Formula; Space group; Case; Functional; Remark; Result
Ta3W2Mo2; P-1, triclinic; -; PET-MAD-S 1.6 (machine-learned potential); -; compression modulus 183 GPa
hexagonal Ni3Sn; -; Sb dopant on a Sn site (Sb_Sn), site fraction 1/6; r²SCAN; -; substitution energy 0.11 eV
LaAuO3; P21/m; (100) surface, 15.3 Å film; r²SCAN+rVV10; -; surface formation energy 0.85 J/m²
MgCe2Si2; P4/mbm, tetragonal; neutral missing Mg atom (v_Mg), pure-element reservoirs, 30-atom supercell; MACE-MPA-0 (machine-learned potential); -; defect formation enthalpy ΔHf 1.45 eV
MgIrZn; I4mm, tetragonal; -; r²SCAN; -; ΔHf -0.32 eV per atom
Pt4Cu3Sn; I4/mmm, tetragonal; -; PBEsol; -; electronic DOS in a window of about ±0.4 eV centered on the Fermi energy 0.380 states/eV per atom
ScNi2AsO6; R3, rhombohedral; -; DD-PBE0; -; "theoretical largest gap near EF 3.188 eV; theoretical electronic gap between occupied and empty levels 3.188 eV; largest single-site spin moment (m_max) 1.614 μB"
ScPtZn; Cmcm, orthorhombic; neutral interstitial Zn (Zn_i), 36-atom host supercell; MS-PBEl; -; electronic DOS in a window of about ±0.4 eV centered on the Fermi energy 0.439 states/eV per atom
CeC2; -; (110)-oriented film, around 10 Å in thickness; vdW-DF2; -; theoretical band gap Eg 0.00 eV
Zn3Al2Se6; R3, rhombohedral; In dopant on a Zn site (In_Zn), 16.7% In doping; HSE06; -; "theoretical largest gap near EF 1.629 eV; theoretical electronic gap between occupied and empty levels 0.187 eV; total magnetic moment per cell 1 μB; largest single-site spin moment (m_max) 0.238 μB"
La3Al2O7; I4/mmm, tetragonal; Ce dopant on a La site (Ce_La) (9-fold site), site fraction 1/12; PBEsol; doubtful; electronic DOS in a window of about ±0.4 eV centered on the Fermi energy 0.291 states/eV per atom
MgZn6O7; R3m, rhombohedral; -; MACE-MPA-0 (machine-learned potential); -; "C44 36.74 GPa; ν (Hill average) 0.349"
Ti3Ru; Immm, orthorhombic; (100) surface, 9.2 Å thick film; r²SCAN+SOC; -; electronic DOS in a window of about ±0.2 eV centered on the Fermi energy 1.251 states/eV per atom
In3Al3As5Sb; P3m1, trigonal; neutral missing As atom (v_As) (site 3 of 5), pure-element reservoirs, 36-atom supercell; PBEsol; -; defect formation enthalpy ΔHf 2.49 eV
CdZn3SeTe3; R3m, rhombohedral; Bi dopant on a Te site (Bi_Te) (site 3 of 3), site fraction 1/12; r²SCAN+rVV10; doubtful: the moment doesn't fit the electron count, so bands are partly filled on this k-mesh; "total magnetic moment per cell 0.560 μB; largest single-site spin moment (m_max) 0.124 μB"
W2STe3; P-3m1; Ta substituting for W (next to 6 Te), 1 in 12; PBEsol; doubtful; "total magnetic moment per cell 0.000 μB; largest single-site spin moment (m_max) 0.000 μB"